{"formula": "Cu2SnSeS2", "sg": "Cmc2_1, no. 36", "xc": "HSE06+D3", "formation enthalpy [eV/atom]": -0.39}
{"formula": "HfTi2O6", "sg": "Pbcn", "xc": "DFT-r2SCAN", "formation enthalpy [eV/atom]": -3.50}
{"formula": "Cu4Zn", "sg": "I4/m, no. 87", "xc": "DFT-r2SCAN", "formation enthalpy [eV/atom]": -0.06}
{"formula": "SrCdSi2P4", "sg": "I-4", "xc": "DFT-r2SCAN", "formation enthalpy [eV/atom]": -0.47}
{"formula": "BaLaCuSe3", "sg": "Pnma, no. 62", "xc": "r2SCAN+rVV10", "formation enthalpy [eV/atom]": -1.88}
{"formula": "Be7Cd8SnGe16P32", "sg": "I-4, no. 82", "xc": "HSEsol", "formation enthalpy [eV/atom]": -0.15}
{"formula": "cubic TiAl3", "xc": "r2SCAN+rVV10", "formation enthalpy [eV/atom]": -0.41, "experiment": "TiAl3 (DO22, I4/mmm): formation enthalpy = -146.4 kJ/mol (298 K)"}
{"formula": "InO", "sg": "I4/mmm, no. 139", "xc": "DFT-HSE06", "formation enthalpy [eV/atom]": -1.37}
{"formula": "ordered In0.125Ga0.875As", "sg": "F-43m, no. 216", "xc": "DFT-r2SCAN", "formation enthalpy [eV/atom]": -0.43}
{"formula": "Hf2In5", "sg": "P4/mbm", "xc": "DFT-r2SCAN", "formation enthalpy [eV/atom]": -0.25}
{"formula": "HfIrGe", "sg": "Pnma, no. 62", "xc": "DFT-r2SCAN", "formation enthalpy [eV/atom]": -0.90}
{"formula": "In2AsS", "sg": "P4/mmm, no. 123", "xc": "DFT-r2SCAN", "formation enthalpy [eV/atom]": -0.44}
{"formula": "Nd2ZnSi3", "sg": "Imm2, no. 44", "xc": "DFT-r2SCAN", "formation enthalpy [eV/atom]": -0.76}
{"formula": "Zr3NiO", "sg": "Cmcm, no. 63", "xc": "DFT-r2SCAN", "formation enthalpy [eV/atom]": -1.40}
{"formula": "Sr3Pt2Cu", "sg": "Pnma, no. 62", "xc": "DFT-r2SCAN", "formation enthalpy [eV/atom]": -0.66}
{"formula": "LiLa12Ag3Ge4S28", "sg": "P3, no. 143", "xc": "r2SCANh", "formation enthalpy [eV/atom]": -1.85}
{"formula": "NbSn", "sg": "P2_13, no. 198", "xc": "DFT-r2SCAN", "formation enthalpy [eV/atom]": -0.11}
{"formula": "Pd5SnSi", "sg": "P4/mmm, no. 123", "xc": "DFT-r2SCAN", "formation enthalpy [eV/atom]": -0.61}
{"formula": "alpha-LiFeO2-type LiInO2", "xc": "DFT-r2SCAN", "formation enthalpy [eV/atom]": -1.95}
{"formula": "In2SnTe", "sg": "I-42d, no. 122", "xc": "r2SCAN+rVV10", "formation enthalpy [eV/atom]": -0.20}
{"formula": "Ta5Ga2Ge", "sg": "I4/mcm", "xc": "DFT-r2SCAN", "formation enthalpy [eV/atom]": -0.34}
{"formula": "Y2CoGe4", "sg": "Amm2", "xc": "DFT-r2SCAN", "formation enthalpy [eV/atom]": -0.65}
{"formula": "Ta4NbC4", "sg": "I4/m, no. 87", "xc": "DFT-r2SCAN", "formation enthalpy [eV/atom]": -0.70}
{"formula": "In3VO6", "sg": "Ia-3, no. 206", "xc": "r2SCAN+U", "formation enthalpy [eV/atom]": -2.05}
{"formula": "Mg3Nb6O11", "sg": "P-3m1, no. 164", "xc": "DFT-r2SCAN", "formation enthalpy [eV/atom]": -2.70}
{"formula": "ScTa5C5", "sg": "C2/m, no. 12", "xc": "DFT-r2SCAN", "formation enthalpy [eV/atom]": -0.75}
{"formula": "HfCd7Sb16", "sg": "I222, no. 23", "xc": "r2SCAN+rVV10", "formation enthalpy [eV/atom]": 0.01}
{"formula": "Ce2NiGa12", "sg": "P4/nbm, no. 125", "xc": "DFT-r2SCAN", "formation enthalpy [eV/atom]": -0.45}
{"formula": "Mg(SH)I", "sg": "Pmn2_1, no. 31", "case": "nonmagnetic calculation", "xc": "r2SCAN+rVV10", "formation enthalpy [eV/atom]": -0.94}
{"formula": "Nb2Sb4O11", "sg": "P-1", "xc": "DFT-r2SCAN", "formation enthalpy [eV/atom]": -2.00}
{"formula": "Ca3Ga2O6", "sg": "P2_1/c, no. 14", "xc": "DFT-r2SCAN", "formation enthalpy [eV/atom]": -2.68}
{"formula": "La3Pd7Ge4", "sg": "Immm", "xc": "DFT-r2SCAN", "formation enthalpy [eV/atom]": -0.82}